Calculated properties

Formula	Symmetry	Functional	Result
MoWIn₂O₈	P1̄	SevenNet-0 (machine-learned potential)	G_VRH 60.18 GPa; polycrystalline Young's modulus (Hill) 160.6 GPa; ω_max(Γ) of the simulation cell 807.5 1/cm; excess enthalpy over a mechanical mixture of P21/c WInO₄ and P21/c MoInO₄ -25.93 meV/atom; Poisson's ratio (Voigt–Reuss–Hill average) 0.334; vL (polycrystal) 5.902 km/s
ordered YSe₁.₅S₀.₅	P1	PBEsol	G_VRH 23.31 GPa; polycrystalline Young's modulus (Hill) 62.70 GPa; excess enthalpy over a mechanical mixture of C2/m YS₂ and C2/m YSe₂ 18.49 meV/atom; Poisson's ratio (Voigt–Reuss–Hill average) 0.345; vL (polycrystal) 4.438 km/s; shear sound speed (polycrystalline) 2.159 km/s
La₂YSbP	Pmc2₁	PET-OMAD-S (machine-learned potential)	G_VRH 26.39 GPa; polycrystalline Young's modulus (Hill) 68.99 GPa; ω_max(Γ) of the simulation cell 230.0 1/cm; excess enthalpy over a mechanical mixture of P4/mbm La₂YSb₂ and P4/mbm La₂YP₂ 15.70 meV/atom; Poisson's ratio (Voigt–Reuss–Hill average) 0.307; vL (polycrystal) 3.889 km/s
Cs2Ge3Te5	C2/m	PBEsol	G_VRH 7.24 GPa; polycrystalline Young's modulus (Hill) 19.22 GPa; Poisson's ratio (Voigt–Reuss–Hill average) 0.327; vL (polycrystal) 2.373 km/s; shear sound speed (polycrystalline) 1.202 km/s; elastic Debye temperature θD 120.2 K
Ca₅Bi₂O₂	P4/mmm	SevenNet-0 (machine-learned potential)	G_VRH 23.34 GPa; polycrystalline Young's modulus (Hill) 60.35 GPa; elastic modulus C11 71.13 GPa; elastic modulus C12 48.42 GPa; elastic modulus C13 29.97 GPa; elastic modulus C33 78.64 GPa
Sc₄Al₃N₇	R3m	SevenNet-0 (machine-learned potential)	G_VRH 108.8 GPa; polycrystalline Young's modulus (Hill) 286.2 GPa; elastic modulus C11 413.0 GPa; elastic modulus C12 206.6 GPa; elastic modulus C13 155.2 GPa; elastic modulus C33 473.3 GPa
ZnSiO₃ (zinc metasilicate)	Pnma	PBEsol	G_VRH 146.7 GPa; polycrystalline Young's modulus (Hill) 371.2 GPa; Poisson's ratio (Voigt–Reuss–Hill average) 0.265
Ca₂Mg₅Y	I4/mmm	PET-OMAD-S (machine-learned potential)	G_VRH 16.19 GPa; polycrystalline Young's modulus (Hill) 41.37 GPa; elastic modulus C11 64.06 GPa; elastic modulus C12 1.40 GPa; elastic modulus C13 27.56 GPa; elastic modulus C33 37.75 GPa
Cs₃Rb₂CuSb₂	R3̄m	PBEsol	G_VRH 6.92 GPa; polycrystalline Young's modulus (Hill) 18.01 GPa; elastic modulus C11 29.11 GPa; elastic modulus C12 11.29 GPa; elastic modulus C13 4.06 GPa; elastic modulus C33 39.20 GPa
Y2Pd12BiSb	I4/mmm	PET-OMAD-S (machine-learned potential)	G_VRH 57.25 GPa; polycrystalline Young's modulus (Hill) 152.0 GPa; ω_max(Γ) of the simulation cell 193.7 1/cm; excess enthalpy over a mechanical mixture of P4/mmm YPd₆Sb and P4/mmm YPd₆Bi 0.331 meV/atom; Poisson's ratio (Voigt–Reuss–Hill average) 0.328; vL (polycrystal) 4.453 km/s
Y₆Rh₂Al₅InGe₄	Amm2	PET-OMAD-S (machine-learned potential)	G_VRH 61.73 GPa; polycrystalline Young's modulus (Hill) 150.9 GPa; ω_max(Γ) of the simulation cell 342.2 1/cm; excess enthalpy over a mechanical mixture of P6̄2m Y₃RhAl₃Ge₂ and P6̄2m Y₃RhIn₃Ge₂ 1.325 meV/atom; Poisson's ratio (Voigt–Reuss–Hill average) 0.222; vL (polycrystal) 5.349 km/s
FePt₄Pd₄	I4/mmm	EAM (force field)	G_VRH 69.13 GPa; polycrystalline Young's modulus (Hill) 190.9 GPa; elastic modulus C11 373.9 GPa; elastic modulus C12 184.8 GPa; elastic modulus C13 236.9 GPa; elastic modulus C33 329.8 GPa